First-principles data

Calculations on ZnGeN2 (space group I-42d) with r²SCAN yield a S11 + S12 at 0 K of 4.23 1/TPa, a 0 K compliance matrix element S13 of -2.38 1/TPa and a 0 K compliance matrix element S33 of 6.52 1/TPa.
With r²SCAN, we obtain for AlB2-type MnB2 a S11 + S12 at 0 K of 1.61 1/TPa, a 0 K compliance matrix element S13 of -0.30 1/TPa and a 0 K compliance matrix element S33 of 3.63 1/TPa.
Calculations on Ti3GaC2 (space group P63/mmc, #194) with r²SCAN yield a S11 + S12 at 0 K of 2.36 1/TPa, a 0 K compliance matrix element S13 of -0.55 1/TPa and a 0 K compliance matrix element S33 of 3.48 1/TPa.
With r²SCAN, we obtain for CaAl2Si2 (space group P-3m1) a S11 + S12 at 0 K of 5.80 1/TPa, a 0 K compliance matrix element S13 of -1.55 1/TPa and a 0 K compliance matrix element S33 of 10.2 1/TPa.
With r²SCAN, we obtain for Nb3Se4 (space group P63/m) a S11 + S12 at 0 K of 9.40 1/TPa, a 0 K compliance matrix element S13 of -3.36 1/TPa and a 0 K compliance matrix element S33 of 8.37 1/TPa.
With r²SCAN, we obtain for CaZn5 (space group P6/mmm, #191) a S11 + S12 at 0 K of 6.78 1/TPa, a 0 K compliance matrix element S13 of -1.40 1/TPa and a 0 K compliance matrix element S33 of 6.38 1/TPa.
With r²SCAN+rVV10, we obtain for hexagonal Ge2Sb2Te5 (space group P-3m1, #164) a S11 + S12 at 0 K of 12.8 1/TPa, a 0 K compliance matrix element S13 of -7.34 1/TPa and a 0 K compliance matrix element S33 of 37.9 1/TPa.
With r²SCAN, we obtain for chalcopyrite CuGaS2 a S11 + S12 at 0 K of 9.77 1/TPa, a 0 K compliance matrix element S13 of -5.68 1/TPa and a 0 K compliance matrix element S33 of 15.1 1/TPa.
With r²SCAN, we obtain for alpha-Zr (space group P63/mmc) a S11 + S12 at 0 K of 5.90 1/TPa, a 0 K compliance matrix element S13 of -2.19 1/TPa and a 0 K compliance matrix element S33 of 7.58 1/TPa.
With r²SCAN, we obtain for VSe (space group P63/mmc, #194) a S11 + S12 at 0 K of 8.23 1/TPa, a 0 K compliance matrix element S13 of -3.71 1/TPa and a 0 K compliance matrix element S33 of 10.6 1/TPa.
With r²SCAN+U, we obtain for Mn3WO6 (space group R-3, #148) a S11 + S12 at 0 K of 4.91 1/TPa, a 0 K compliance matrix element S13 of -2.92 1/TPa and a 0 K compliance matrix element S33 of 9.42 1/TPa.
With r²SCAN, we obtain for orthorhombic Ag3Sn a 0 K compliance matrix element S11 of 13.9 1/TPa, a 0 K compliance matrix element S22 of 16.6 1/TPa, a 0 K compliance matrix element S33 of 16.4 1/TPa, a 0 K compliance matrix element S12 of -5.29 1/TPa, a 0 K compliance matrix element S13 of -5.31 1/TPa and a 0 K compliance matrix element S23 of -7.09 1/TPa.
Calculations on orthorhombic Bi2SiO5 (space group Cmc21, #36) with r²SCAN yield a 0 K compliance matrix element S11 of 10.0 1/TPa, a 0 K compliance matrix element S22 of 8.72 1/TPa, a 0 K compliance matrix element S33 of 6.31 1/TPa, a 0 K compliance matrix element S12 of -4.04 1/TPa, a 0 K compliance matrix element S13 of -0.75 1/TPa and a 0 K compliance matrix element S23 of -0.78 1/TPa.
Calculations on β-SeO2 with r²SCAN+rVV10 yield a 0 K compliance matrix element S11 of 7.19 1/TPa, a 0 K compliance matrix element S22 of 28.6 1/TPa, a 0 K compliance matrix element S33 of 49.7 1/TPa, a 0 K compliance matrix element S12 of -1.49 1/TPa, a 0 K compliance matrix element S13 of -0.72 1/TPa and a 0 K compliance matrix element S23 of -20.3 1/TPa.
Calculations on YPtP (space group P-6m2) with r²SCAN yield a S11 + S12 at 0 K of 3.13 1/TPa, a 0 K compliance matrix element S13 of -1.57 1/TPa and a 0 K compliance matrix element S33 of 7.82 1/TPa.
With r²SCAN, we obtain for MgZnSi2P4 (space group I-4, #82) a S11 + S12 at 0 K of 8.72 1/TPa, a 0 K compliance matrix element S13 of -4.86 1/TPa and a 0 K compliance matrix element S33 of 13.9 1/TPa.
Calculations on greenockite (CdS) with r²SCAN+rVV10 yield a S11 + S12 at 0 K of 11.0 1/TPa, a 0 K compliance matrix element S13 of -5.51 1/TPa and a 0 K compliance matrix element S33 of 16.3 1/TPa.
Calculations on Ba3V2O8 (space group R-3m, #166) with r²SCAN yield a S11 + S12 at 0 K of 8.01 1/TPa, a 0 K compliance matrix element S13 of -2.72 1/TPa and a 0 K compliance matrix element S33 of 8.06 1/TPa.
Calculations on Hf3Ni2Si3 (space group Cmcm, #63) with r²SCAN yield a 0 K compliance matrix element S11 of 4.78 1/TPa, a 0 K compliance matrix element S22 of 5.88 1/TPa, a 0 K compliance matrix element S33 of 3.87 1/TPa, a 0 K compliance matrix element S12 of -2.43 1/TPa, a 0 K compliance matrix element S13 of -0.49 1/TPa and a 0 K compliance matrix element S23 of -1.49 1/TPa.
With r²SCAN, we obtain for Cu2SiS3 (space group Cmc21, #36) a 0 K compliance matrix element S11 of 9.32 1/TPa, a 0 K compliance matrix element S22 of 9.42 1/TPa, a 0 K compliance matrix element S33 of 6.59 1/TPa, a 0 K compliance matrix element S12 of -3.64 1/TPa, a 0 K compliance matrix element S13 of -1.53 1/TPa and a 0 K compliance matrix element S23 of -1.66 1/TPa.
Calculations on Ag2MgSnS4 (space group I-4, #82) with r²SCAN yield a S11 + S12 at 0 K of 23.4 1/TPa, a 0 K compliance matrix element S13 of -17.6 1/TPa and a 0 K compliance matrix element S33 of 41.6 1/TPa.
With r²SCAN, we obtain for Y2FeC4 (space group Ibam, #72) a 0 K compliance matrix element S11 of 4.81 1/TPa, a 0 K compliance matrix element S22 of 8.17 1/TPa, a 0 K compliance matrix element S33 of 3.17 1/TPa, a 0 K compliance matrix element S12 of -3.39 1/TPa, a 0 K compliance matrix element S13 of -0.02 1/TPa and a 0 K compliance matrix element S23 of -1.15 1/TPa.
With r²SCAN, we obtain for HfAl4C4 (space group P-3m1, #164) a S11 + S12 at 0 K of 2.12 1/TPa, a 0 K compliance matrix element S13 of -0.37 1/TPa and a 0 K compliance matrix element S33 of 2.71 1/TPa.
Calculations on Fe3Co3Si2 (space group R3m, #160) with r²SCAN yield a S11 + S12 at 0 K of 2.01 1/TPa, a 0 K compliance matrix element S13 of -0.58 1/TPa and a 0 K compliance matrix element S33 of 2.60 1/TPa.